Simulation summary

As₂S₅Tl₄ (Cm, no. 8) was studied in r2SCAN+rVV10, where its net moment equals 0.00 μB/atom.
Rh₃Sm₇ (P6₃mc, no. 186) was studied in r2SCAN, where its volume equals 27.1 Å³/atom.
Within rev-vdW-DF2, AsGa₃SeTe₂ (Cm, no. 8) is found to have a volume of 27.7 Å³/atom.
Sc2CoGeSi (C2/m) was studied in PBEsol, where its energy of formation equals -0.91 eV/atom.
Within r2SCAN, stannite-type CuInSe₄Zn₂ is found to have a lattice thermal conductivity in its best direction at 300 K by the Boltzmann equation in r2SCAN of 8.24 W/(m K).
The (112) surface plane of Al₂AsBi (P-4m2, no. 115) was studied in r2SCAN+rVV10, where its surface energy equals 0.67 J/m2.
chalcopyrite AlCuS₂ (I-42d, no. 122) (temperature: 300, mass of: Al, mass: 150.0) was studied in Boltzmann equation in r2SCAN, with Al's mass set to 150, where its share of the lattice thermal conductivity that is tunnelling between modes at 300 K by the Boltzmann equation in r2SCAN, with one element's mass changed equals 1.00 %, its share of the heat-carrying phonons' scattering that is by four-phonon collisions at 300 K by the Boltzmann equation in r2SCAN, with one element's mass changed equals 19.0 %, its free path beyond which half of the heat is carried at 300 K by the Boltzmann equation in r2SCAN, with one element's mass changed equals 363.7 nm, its lattice thermal conductivity along a at 300 K by the Boltzmann equation in r2SCAN, with one element's mass changed equals 12.66 W/(m K), its lattice thermal conductivity along b at 300 K by the Boltzmann equation in r2SCAN, with one element's mass changed equals 12.66 W/(m K) and its lattice thermal conductivity along c at 300 K by the Boltzmann equation in r2SCAN, with one element's mass changed equals 14.07 W/(m K).
Al₂Cr₃Mn (P4/mmm, no. 123) was studied in r2SCAN, where its density equals 5.50 g/cm³, its cohesive energy equals 3.62 eV/atom and its states at Fermi level equals 0.38 per eV per atom.
Within r2SCAN, LiO₄Sc₃ (Pm-3m, no. 221) is found to have a volume of 10.4 Å³/atom.
Within r2SCAN, Al₃Ti₄ (P6/mmm, no. 191) is found to have a volume of 16.2 Å³/atom.
Within r2SCAN, OZnZr₃ (Cmcm, no. 63) is found to have a phonon-limited resistivity at 300 K of 55.2 μΩ cm.
AlOs₂Tb₂ (Immm, no. 71) was studied in r2SCAN, where its bulk modulus equals 123 GPa.
Within G0W0 with spin-orbit coupling, O₈SnZr₃ (P1, no. 1) is found to have a calculated band gap of 5.50 eV.
Within r2SCAN, Li4Ba3Sn8 (C2/m) is found to have an energy of formation of -0.59 eV/atom.
Pt₆TbZr (Fm-3m, no. 225) was studied in r2SCAN, where its density equals 17.66 g/cm³, its energy above competing phases equals 10 meV/atom and its states at Fermi level equals 0.41 per eV per atom.
Within r2SCAN, CuNpTe₂ (P2₁/c, no. 14) is found to have a density of 8.51 g/cm³ and a cohesive energy of 4.12 eV/atom.
AlBaFO₄Sr₂ (I4/mcm, no. 140) (temperature: 600, bands: hse06, doping: 19) was studied in r2SCAN's bands fitted to HSE06's (with spin-orbit coupling), where its band gap of the bands used, in HSE06 with spin-orbit coupling, negative for an overlap equals 6.12 eV.
Within r2SCAN+rVV10, the (001) surface plane of PtTe₂Th₃ (C2/m, no. 12) is found to have a surface energy of 1.06 J/m2.
Within r2SCAN, K₂O₇Te₃ (P-1, no. 2) is found to have a net moment of 0.00 μB/atom.
Sc5Bi2 (Pnma) was studied in PBEsol, where its volume equals 24.7 Å³/atom.
Within r2SCAN, the (001) surface plane of GeMgMn (P4/nmm, no. 129) is found to have a surface energy of 0.82 J/m2.
PdPt₂Si (C2/m, no. 12) was studied in r2SCAN, where its energy of formation equals -0.53 eV/atom.
Within r2SCAN+rVV10, GaPd₂Te (P2₁/c, no. 14) is found to have a density of 9.10 g/cm³, an energy above competing phases of 41 meV/atom, a cohesive energy of 4.11 eV/atom and a states at Fermi level of 0.32 per eV per atom.
Within r2SCAN, Ba₂InNa₂ (P4/mbm, no. 127) is found to have a largest atomic moment of 0.06 μB, a magnetisation of 0.00 T and a size of the spin polarisation at Fermi level of 0.00 %.